Computed values

Formula, Symmetry, System, Functional, Ionization potential [eV]
rock-salt scandium(III) nitride(1 1 0) surface, Fm-3m, 6.4 Å film, DFT (r2SCAN), 3.6
AlGaInP3(0 1 0) surface, Cm, 4.0 Å film, PBE0@PBE, 6.5